DFT results

## Si, complex formed by substitutional N and substitutional B (N$_\text{Si}$–B$_\text{Si}$), charge -1, spin 1/2, about C3v symmetry, nucleus: Si with 4 Si at 2.36 to 2.38 Å, 3.78 Å from the atom with the most spin, mean of 6 alike
HSE06 hybrid DFT results
remark: sensitive to the k-mesh; the isotropic part lacks core polarization
isotropic ²⁹Si hyperfine parameter A$_{iso}$: -11.7 MHz
A$_{dip}$(²⁹Si) (A∥ = A$_{iso}$ + 2A_dip): -1.06 MHz